DFT results

HSE06 predicts that a (100)-oriented surface of SnPtO₄ (tin platinum oxide) [Cmmm] (6.5 Å thick film) (remark: doubtful: it includes the strain energy of another functional's geometry) has a surface energy of 1.4 J/m².